{"compound": "PbO", "space_group": "Cmce", "method": "LDA", "mh* (harmonic average over directions) [m_e]": 1.586}